{"formula": "amorphous In-Zn oxide (In:Zn = 2:1)", "case": "O atom (bonded to 2 In and 1 Zn; to 1 In and 2 Zn without the defect; 3.00 Å from the defect) at interstitial H (charge -1; as H on metal; nearest metals Zn at 1.6 Å, Zn at 1.7 Å, In at 2.9 Å, In at 3.3 Å and Zn at 3.6 Å)", "xc": "DFT (r2SCAN)", "remark": "not checked against measurements; a learned potential made the glass; usually not the lowest form at this charge; includes a lasting rearrangement of the glass; without the cell's charged background, about 0.2 eV higher per unit of positive charge; with the core hole its sign may differ", "initial-state ΔBE(O 1s) vs. the O mean in the defect-free film [eV]": -0.09, "ΔEB(O 1s, initial state) with respect to the same site in the defect-free cell [eV]": 0.17}
{"formula": "a-In-Zn-O (cation ratio In:Zn = 1:5)", "case": "O atom (bonded to 1 In and 3 Zn; 3.13 Å from the defect) at an O vacancy (charge 0; the missing O was bonded to 2 In and 2 Zn; nearest metals In at 1.7 Å, Zn at 1.9 Å, Zn at 2.1 Å, In at 2.9 Å and Zn at 3.2 Å)", "xc": "DFT (r2SCAN)", "remark": "not checked against measurements; a learned potential made the glass; it may ionize in a larger cell; with the core hole its sign may differ", "initial-state ΔBE(O 1s) vs. the O mean in the defect-free film [eV]": 0.54, "ΔEB(O 1s, initial state) with respect to the same site in the defect-free cell [eV]": 0.22}
{"formula": "amorphous Ga-Zn oxide (Ga:Zn = 2:1)", "case": "O atom (bonded to 2 Ga and 1 Zn; 3.92 Å from the defect) at interstitial H (charge +1; as a hydroxyl; nearest metals Zn at 2.4 Å, Zn at 2.5 Å, Ga at 2.6 Å, Zn at 2.7 Å and Ga at 3.0 Å)", "xc": "DFT (r2SCAN)", "remark": "not checked against measurements; a learned potential made the glass; includes a lasting rearrangement of the glass; without the cell's charged background, about 0.2 eV higher per unit of positive charge; with the core hole its sign may differ", "initial-state ΔBE(O 1s) vs. the O mean in the defect-free film [eV]": 0.38, "ΔEB(O 1s, initial state) with respect to the same site in the defect-free cell [eV]": 0.10}
{"formula": "a-In-Ga-O (cation ratio In:Ga = 1:5)", "case": "O atom (bonded to 3 Ga; 3.91 Å from the defect) at an O vacancy (charge +2; the missing O was bonded to 1 In and 2 Ga; nearest metals Ga at 2.2 Å, Ga at 2.4 Å, Ga at 2.8 Å, Ga at 2.8 Å and In at 2.9 Å)", "xc": "DFT (r2SCAN)", "remark": "not checked against measurements; a learned potential made the glass; without the cell's charged background, about 0.2 eV higher per unit of positive charge; with the core hole its sign may differ", "initial-state ΔBE(O 1s) vs. the O mean in the defect-free film [eV]": -0.15, "ΔEB(O 1s, initial state) with respect to the same site in the defect-free cell [eV]": -0.03}
{"formula": "amorphous indium gallium zinc oxide with an atomic ratio of In:Ga:Zn = 1:2:1", "case": "O atom (bonded to 1 In and 2 Ga; 3.89 Å from the defect) at interstitial H (charge +1; as a hydroxyl; nearest metals Zn at 2.2 Å, Zn at 2.6 Å, Ga at 2.7 Å, Ga at 2.8 Å and In at 2.9 Å)", "xc": "DFT (r2SCAN)", "remark": "not checked against measurements; a learned potential made the glass; without the cell's charged background, about 0.2 eV higher per unit of positive charge; with the core hole its sign may differ", "initial-state ΔBE(O 1s) vs. the O mean in the defect-free film [eV]": 0.35, "ΔEB(O 1s, initial state) with respect to the same site in the defect-free cell [eV]": 0.06}
{"formula": "a-In-Ga-O (cation ratio In:Ga = 2:1)", "case": "O atom (bonded to 4 In; 3.10 Å from the defect) at an O vacancy holding one H (charge +1; as H on metal; the missing O was bonded to 4 In; nearest metals In at 2.0 Å, In at 2.2 Å, In at 2.3 Å, In at 2.6 Å and In at 3.6 Å)", "xc": "DFT (r2SCAN)", "remark": "not checked against measurements; a learned potential made the glass; without the cell's charged background, about 0.2 eV higher per unit of positive charge; with the core hole its sign may differ", "initial-state ΔBE(O 1s) vs. the O mean in the defect-free film [eV]": 0.59, "ΔEB(O 1s, initial state) with respect to the same site in the defect-free cell [eV]": 0.09}
{"formula": "a-In-Zn-O (cation ratio In:Zn = 1:2)", "case": "O atom (bonded to 2 In and 1 Zn; to 2 In and 2 Zn without the defect; 1.71 Å from the defect) at interstitial H (charge -1; as a hydroxyl; nearest metals Zn at 2.5 Å, Zn at 2.7 Å, In at 2.8 Å, Zn at 2.8 Å and In at 3.1 Å)", "xc": "DFT (r2SCAN)", "remark": "not checked against measurements; a learned potential made the glass; it may ionize in a larger cell; metals trap two of the electrons, and in HSE06 such forms are almost never as stable as charge +1; includes a lasting rearrangement of the glass; without the cell's charged background, about 0.2 eV higher per unit of positive charge; with the core hole its sign may differ", "initial-state ΔBE(O 1s) vs. the O mean in the defect-free film [eV]": -0.49, "ΔEB(O 1s, initial state) with respect to the same site in the defect-free cell [eV]": -0.90}
{"formula": "amorphous In-Ga-Zn oxide (In:Ga:Zn = 10:1:1)", "case": "O atom (bonded to 3 In; 3.27 Å from the defect) at interstitial H (charge -1; as H on metal; nearest metals Ga at 1.6 Å, In at 2.9 Å, In at 3.1 Å, Zn at 3.2 Å and In at 3.3 Å)", "xc": "DFT (r2SCAN)", "remark": "not checked against measurements; a learned potential made the glass; the structure isn't a minimum in HSE06; usually not the lowest form at this charge; without the cell's charged background, about 0.2 eV higher per unit of positive charge; with the core hole its sign may differ", "initial-state ΔBE(O 1s) vs. the O mean in the defect-free film [eV]": 0.04, "ΔEB(O 1s, initial state) with respect to the same site in the defect-free cell [eV]": -0.06}
{"formula": "amorphous indium gallium zinc oxide with an atomic ratio of In:Ga:Zn = 1:1:4", "case": "O atom (bonded to 2 In, 1 Ga and 1 Zn; 3.40 Å from the defect) at interstitial H (charge +1; as a hydroxyl; nearest metals Zn at 2.4 Å, In at 2.5 Å, Zn at 2.5 Å, In at 2.6 Å and Zn at 2.7 Å)", "xc": "DFT (r2SCAN)", "remark": "not checked against measurements; a learned potential made the glass; includes a lasting rearrangement of the glass; without the cell's charged background, about 0.2 eV higher per unit of positive charge; with the core hole its sign may differ", "initial-state ΔBE(O 1s) vs. the O mean in the defect-free film [eV]": 0.21, "ΔEB(O 1s, initial state) with respect to the same site in the defect-free cell [eV]": 0.20}
{"formula": "amorphous indium gallium zinc oxide with an atomic ratio of In:Ga:Zn = 1:4:1", "case": "O atom (bonded to 1 In and 2 Ga; 2.58 Å from the defect) at interstitial H (charge -1; as H on metal; nearest metals Ga at 1.5 Å, Ga at 2.6 Å, Ga at 2.6 Å, In at 2.9 Å and Zn at 3.2 Å)", "xc": "DFT (r2SCAN)", "remark": "not checked against measurements; a learned potential made the glass; usually not the lowest form at this charge; includes a lasting rearrangement of the glass; without the cell's charged background, about 0.2 eV higher per unit of positive charge; with the core hole its sign may differ", "initial-state ΔBE(O 1s) vs. the O mean in the defect-free film [eV]": 0.33, "ΔEB(O 1s, initial state) with respect to the same site in the defect-free cell [eV]": 0.07}
{"formula": "amorphous indium gallium zinc oxide with an atomic ratio of In:Ga:Zn = 2:1:2", "case": "O atom (bonded to 1 In, 1 Ga and 1 Zn; 3.23 Å from the defect) at an O vacancy (charge +2; the missing O was bonded to 2 In and 1 Ga; nearest metals Ga at 2.0 Å, In at 2.2 Å, In at 2.5 Å, Ga at 3.3 Å and Zn at 3.6 Å)", "xc": "DFT (r2SCAN)", "remark": "not checked against measurements; a learned potential made the glass; includes a lasting rearrangement of the glass; without the cell's charged background, about 0.2 eV higher per unit of positive charge; with the core hole its sign may differ", "initial-state ΔBE(O 1s) vs. the O mean in the defect-free film [eV]": -0.03, "ΔEB(O 1s, initial state) with respect to the same site in the defect-free cell [eV]": 0.16}
{"formula": "a-InGaZnO4 (low density, 4.75 g/cc)", "case": "O atom (bonded to 1 Ga and 3 Zn; to 1 Ga and 2 Zn without the defect; 2.44 Å from the defect) at an O vacancy with one H 4.1 Å away (charge +1; as H on metal; the missing O was bonded to 2 Ga and 1 Zn; the metals nearest to the vacant site are Zn at 2.0 Å, Ga at 2.5 Å, Ga at 3.3 Å, In at 3.6 Å and In at 3.7 Å)", "xc": "DFT (r2SCAN)", "remark": "not checked against measurements; a learned potential made the glass; includes a lasting rearrangement of the glass; without the cell's charged background, about 0.2 eV higher per unit of positive charge; with the core hole its sign may differ", "initial-state ΔBE(O 1s) vs. the O mean in the defect-free film [eV]": 0.28, "ΔEB(O 1s, initial state) with respect to the same site in the defect-free cell [eV]": 0.54}
{"formula": "a-In-Ga-O (cation ratio In:Ga = 1:1)", "case": "O atom (bonded to 3 In and 1 Ga; 3.30 Å from the defect) at interstitial H (charge -1; as a hydroxyl; nearest metals Ga at 2.3 Å, Ga at 2.6 Å, In at 2.6 Å, Ga at 2.6 Å and In at 2.7 Å)", "xc": "DFT (r2SCAN)", "remark": "not checked against measurements; a learned potential made the glass; metals trap two of the electrons, and in HSE06 such forms are almost never as stable as charge +1; includes a lasting rearrangement of the glass; without the cell's charged background, about 0.2 eV higher per unit of positive charge; with the core hole its sign may differ", "initial-state ΔBE(O 1s) vs. the O mean in the defect-free film [eV]": -0.07, "ΔEB(O 1s, initial state) with respect to the same site in the defect-free cell [eV]": 0.05}
{"formula": "amorphous In-Ga oxide (In:Ga = 1:2)", "case": "O atom (bonded to 1 In and 3 Ga; 3.11 Å from the defect) at interstitial H (charge +1; as a hydroxyl; nearest metals In at 2.5 Å, In at 2.5 Å, In at 2.7 Å, Ga at 2.7 Å and Ga at 2.7 Å)", "xc": "DFT (r2SCAN)", "remark": "not checked against measurements; a learned potential made the glass; without the cell's charged background, about 0.2 eV higher per unit of positive charge; with the core hole its sign may differ", "initial-state ΔBE(O 1s) vs. the O mean in the defect-free film [eV]": 0.29, "ΔEB(O 1s, initial state) with respect to the same site in the defect-free cell [eV]": 0.23}
{"formula": "amorphous indium gallium zinc oxide with an atomic ratio of In:Ga:Zn = 5:1:3", "case": "O atom (bonded to 2 In and 2 Zn; 3.00 Å from the defect) at interstitial H (charge +1; as a hydroxyl; nearest metals Zn at 2.6 Å, In at 2.6 Å, In at 2.7 Å, In at 2.7 Å and In at 2.8 Å)", "xc": "DFT (r2SCAN)", "remark": "not checked against measurements; a learned potential made the glass; without the cell's charged background, about 0.2 eV higher per unit of positive charge; with the core hole its sign may differ", "initial-state ΔBE(O 1s) vs. the O mean in the defect-free film [eV]": 0.39, "ΔEB(O 1s, initial state) with respect to the same site in the defect-free cell [eV]": 0.11}
{"formula": "amorphous indium gallium zinc oxide with an atomic ratio of In:Ga:Zn = 3:2:1", "case": "O atom (neighbours Ga at 1.88 Å (which has 4 O), Zn at 2.07 Å (4 O), In at 2.10 Å (4 O), Zn at 2.49 Å (5 O); 2.48 Å from the defect) at an O vacancy (charge +2; the missing O was bonded to 1 In, 1 Ga and 2 Zn; nearest metals In at 2.2 Å, Zn at 2.3 Å, Ga at 2.5 Å, Zn at 2.6 Å and In at 3.6 Å)", "xc": "DFT (r2SCAN)", "remark": "not checked against measurements; a learned potential made the glass; includes a lasting rearrangement of the glass; without the cell's charged background, about 0.2 eV higher per unit of positive charge; with the core hole its sign may differ", "initial-state ΔBE(O 1s) vs. the O mean in the defect-free film [eV]": 1.26, "ΔEB(O 1s, initial state) with respect to the same site in the defect-free cell [eV]": 0.71}
{"formula": "amorphous indium gallium zinc oxide with an atomic ratio of In:Ga:Zn = 1:3:6", "case": "O atom (bonded to 1 In and 3 Zn; 2.73 Å from the defect) at an O vacancy with one H 4.2 Å away (charge -1; as H on metal; the missing O was bonded to 1 Ga and 3 Zn; the metals nearest to the vacant site are Zn at 1.4 Å, Zn at 1.4 Å, Zn at 1.6 Å, Zn at 3.4 Å and Zn at 3.4 Å)", "xc": "DFT (r2SCAN)", "remark": "not checked against measurements; a learned potential made the glass; metals trap two of the electrons, and in HSE06 such forms are almost never as stable as charge +1; without the cell's charged background, about 0.2 eV higher per unit of positive charge; with the core hole its sign may differ", "initial-state ΔBE(O 1s) vs. the O mean in the defect-free film [eV]": -0.16, "ΔEB(O 1s, initial state) with respect to the same site in the defect-free cell [eV]": 0.10}
{"formula": "amorphous In-Ga-Zn oxide (In:Ga:Zn = 2:3:1)", "case": "O atom (neighbours Ga at 1.82 Å (which has 4 O), In at 2.13 Å (5 O), In at 2.15 Å (6 O); 3.06 Å from the defect) at interstitial H (charge -1; as H on metal; nearest metals In at 1.9 Å, In at 2.0 Å, Ga at 2.7 Å, In at 3.1 Å and Zn at 3.2 Å)", "xc": "DFT (r2SCAN)", "remark": "not checked against measurements; a learned potential made the glass; usually not the lowest form at this charge; includes a lasting rearrangement of the glass; without the cell's charged background, about 0.2 eV higher per unit of positive charge; with the core hole its sign may differ", "initial-state ΔBE(O 1s) vs. the O mean in the defect-free film [eV]": -0.24, "ΔEB(O 1s, initial state) with respect to the same site in the defect-free cell [eV]": -0.84}
{"formula": "a-Ga-Zn-O (cation ratio Ga:Zn = 1:1)", "case": "O atom (bonded to 3 Ga and 1 Zn; to 3 Ga without the defect; 3.06 Å from the defect) at an O vacancy holding two H (charge 0; as two H on metals; the missing O was bonded to 2 Ga and 1 Zn; nearest metals Ga at 1.8 Å, Ga at 1.9 Å, Zn at 2.4 Å, Zn at 2.6 Å and Ga at 3.4 Å)", "xc": "DFT (r2SCAN)", "remark": "not checked against measurements; a learned potential made the glass; includes a lasting rearrangement of the glass; with the core hole its sign may differ", "initial-state ΔBE(O 1s) vs. the O mean in the defect-free film [eV]": 0.66, "ΔEB(O 1s, initial state) with respect to the same site in the defect-free cell [eV]": 0.57}
{"formula": "a-Ga-Zn-O (cation ratio Ga:Zn = 5:1)", "case": "O atom (bonded to 3 Ga; to 4 Ga without the defect; 3.84 Å from the defect) at interstitial H (charge +1; as a hydroxyl; nearest metals Ga at 2.4 Å, Ga at 2.4 Å, Ga at 2.4 Å, Ga at 2.5 Å and Ga at 2.9 Å)", "xc": "DFT (r2SCAN)", "remark": "not checked against measurements; a learned potential made the glass; without the cell's charged background, about 0.2 eV higher per unit of positive charge; with the core hole its sign may differ", "initial-state ΔBE(O 1s) vs. the O mean in the defect-free film [eV]": 0.95, "ΔEB(O 1s, initial state) with respect to the same site in the defect-free cell [eV]": 0.04}
{"formula": "amorphous In-Ga-Zn oxide (In:Ga:Zn = 3:1:1)", "case": "O atom (bonded to 4 In; 3.16 Å from the defect) at interstitial H (charge -1; as H on metal; nearest metals Zn at 1.9 Å, In at 1.9 Å, In at 2.1 Å, In at 3.1 Å and In at 3.2 Å)", "xc": "DFT (r2SCAN)", "remark": "not checked against measurements; a learned potential made the glass; usually not the lowest form at this charge; includes a lasting rearrangement of the glass; without the cell's charged background, about 0.2 eV higher per unit of positive charge; with the core hole its sign may differ", "initial-state ΔBE(O 1s) vs. the O mean in the defect-free film [eV]": -0.28, "ΔEB(O 1s, initial state) with respect to the same site in the defect-free cell [eV]": 0.05}
{"formula": "amorphous Ga-Zn oxide (Ga:Zn = 1:5)", "case": "O atom (neighbours Ga at 1.83 Å (which has 4 O), Zn at 1.92 Å (4 O), Zn at 2.03 Å (4 O), Zn at 2.14 Å (3 O); 2.46 Å from the defect) at an O vacancy (charge 0; the missing O was bonded to 1 Ga and 2 Zn; nearest metals Zn at 1.6 Å, Zn at 1.6 Å, Ga at 2.4 Å, Zn at 2.7 Å and Zn at 2.8 Å)", "xc": "DFT (r2SCAN)", "remark": "not checked against measurements; a learned potential made the glass; with the core hole its sign may differ", "initial-state ΔBE(O 1s) vs. the O mean in the defect-free film [eV]": 0.54, "ΔEB(O 1s, initial state) with respect to the same site in the defect-free cell [eV]": 0.42}
{"formula": "a-In-Zn-O (cation ratio In:Zn = 1:3)", "case": "O atom (bonded to 2 In and 2 Zn; 3.84 Å from the defect) at an O vacancy (charge 0; the missing O was bonded to 3 In and 1 Zn; nearest metals In at 1.8 Å, In at 2.0 Å, Zn at 2.5 Å, In at 2.7 Å and In at 3.5 Å)", "xc": "DFT (r2SCAN)", "remark": "not checked against measurements; a learned potential made the glass; it may ionize in a larger cell; with the core hole its sign may differ", "initial-state ΔBE(O 1s) vs. the O mean in the defect-free film [eV]": 0.00, "ΔEB(O 1s, initial state) with respect to the same site in the defect-free cell [eV]": -0.16}
{"formula": "a-Ga-Zn-O (cation ratio Ga:Zn = 1:2)", "case": "O atom (bonded to 2 Ga and 1 Zn; to 2 Ga and 2 Zn without the defect; 2.67 Å from the defect) at interstitial H (charge +1; as a hydroxyl; nearest metals Zn at 2.3 Å, Zn at 2.4 Å, Ga at 2.5 Å, Zn at 2.5 Å and Zn at 2.5 Å)", "xc": "DFT (r2SCAN)", "remark": "not checked against measurements; a learned potential made the glass; without the cell's charged background, about 0.2 eV higher per unit of positive charge; with the core hole its sign may differ", "initial-state ΔBE(O 1s) vs. the O mean in the defect-free film [eV]": 0.40, "ΔEB(O 1s, initial state) with respect to the same site in the defect-free cell [eV]": -0.02}